With r2SCAN+rVV10, we obtain for a surface Ru atom (bonded to O and 9 Ru, and to Ru of the adsorbate; 1.1 Å below the adsorbate-free surface's top heavy atom; one of 2 alike) beside intact adsorbed (benzene)(1,3-cyclohexadiene)ruthenium on Ru(0001), with a quarter layer of O in hcp hollows (2×2) (coverage 0.99 per nm²) (remark: partly dissociated, with a bond stretched by over 18%; at best metastable, as a reacted form is lower) a bond length Ru-O of 2.02 Å, a shortest bond length Ru-Ru of 2.56 Å, a longest bond length Ru-Ru of 2.86 Å and a bond length Ru-Ru (to the adsorbate) of 2.94 Å. Calculations on Te at the O position in corundum (Al2O3) (overall spin moment 1 μB when the defect charge is +3, 0 μB when it is +2, metastable arrangement when it is +2) with hybrid DFT (HSE06) (remark: one charge is never the lowest (negative U)) yield a mass-weighted displacement ΔQ between the charge states (+3/+2) of 3.02 amu^½ Å and a largest displacement of an atom between the charge states (+3/+2) of 0.22 Å. With HSE06 on r2SCAN geometries, we obtain for an O atom (bonded to 1 In and 2 Ga; 3.17 Å from the defect) at interstitial H (charge +1; as a hydroxyl; nearest metals Ga at 2.4 Å, Ga at 2.5 Å, Ga at 2.6 Å, In at 2.8 Å and Ga at 2.8 Å) in In-Ga-O in the amorphous phase (In:Ga at. ratio 1:5) (remark: such values missed their lab check; a learned potential made the glass) a quadrupole coupling C_Q of ¹⁷O of 5.52 MHz. Calculations on P on Si's site next to Sn on Si's site in α-quartz SiO2 (P3221) (charge 0, spin 1/2, about C1 symmetry, nucleus: O with 1 Si at 1.59 Å and 1 Sn at 1.96 Å, 1.96 Å from the atom with the most spin) with r2SCAN on HSE06 geometries yield a quadrupole coupling eQVzz/h of ¹⁷O of -4.70 MHz and a net spin on the atom (in its Voronoi cell) of 0.053 electrons. With PBEsol ΔSCF on r2SCAN+rVV10 geometries, we obtain for a surface Hf atom (bonded to 3 O and 4 F, and to O of the adsorbate; 2.7 Å below the adsorbate-free surface's top heavy atom) beside intact adsorbed N2O on amorphous HfO2 surface at a coverage of 6.7 F atoms per nm² (surface coverage 0.84 nm⁻²) (remark: its lab check passed, but had no case like this; one small patch, and a learned potential made the glass; the surface is metastable, as it has a lower form; less sure for a transition metal in a compound) a core-level Hf 4f7/2 binding-energy shift (relative to the substrate's own line) of 0.88 eV. With rev-vdW-DF2, we obtain for outward diffusion of H at the Mo/Si-terminated tetragonal MoSi2(110) surface (1.9 H atoms/nm², from its most stable site 2.15 to 4.3 Å deep to that up to 2.15 Å deep) (remark: not checked against measurements) an overall barrier (without zero-point energy) of 0.44 eV, a zero-point correction to the barrier of 0 eV and a rate prefactor (300 °C) of 9.9e+12 s⁻¹. With RPBE-D3(0) on r2SCAN+rVV10 geometries, we obtain for one C atom on free-standing graphene with a divacancy (remark: barely checked against measurements; a lower site may be missing) a binding energy (at its deepest site, against the free atom, positive if bound) of 7.08 eV and an energy relative to an adatom on the pristine sheet (at its deepest site) of -5.95 eV. Calculations on a free-standing [2-1-10] NW (diameter 0.45 nm) of Re (P63/mmc) (3 atoms per period) with PBEsol on rescaled r2SCAN geometries (remark: functionals differ widely on its moments) yield a largest atomic magnetic moment of 0.00 μB.